Calculated properties

crystal	symmetry	system	theory	bulk modulus [GPa]
InNa$_{4}$ScTe$_{8}$Y$_{2}$	No. 12	-	MACE-MPA-0 (machine-learned potential)	26
STe$_{2}$Zn$_{3}$	No. 156	-	GAM	40
BaPbY	No. 139	-	PET-MAD-S 1.6 (machine-learned potential)	33
Ga$_{2}$N$_{4}$SnZn	No. 6	-	GGA-PBEsol	164
CoFe$_{7}$	No. 139	-	r²SCAN	183
AgAuZn$_{4}$Zr$_{2}$	No. 38	-	MACE-MPA-0 (machine-learned potential)	97
ordered GaAs$_{0.2}$Sb$_{0.8}$	No. 82	lattice fixed to that of In$_{5}$AsSb$_{4}$	GGA-PBEsol	17
Y3TiN	Pm-3m	-	r²SCAN	10
CaS$_{3}$Ti	No. 221	-	SevenNet-l3i5 (machine-learned potential)	84
FeAu7	Fm-3m	-	MACE-MPA-0 (machine-learned potential)	124
ZrMnRhGe	F-43m	on the lattice of TiMnRhGe	GGA-PBEsol	322
InPt$_{2}$SbTi$_{2}$	No. 122	-	MACE-MPA-0 (machine-learned potential)	125
AlCaLaSn	No. 38	-	GGA-PBEsol	50
CaCoGe	No. 62	under 6 GPa	PET-OMAD-S (machine-learned potential)	116
C$_{7}$H$_{7}$FO$_{4}$	No. 2	-	rVV10	11
AgCu$_{3}$Mo$_{2}$Ni$_{2}$	No. 99	-	PET-OMat-S (machine-learned potential)	163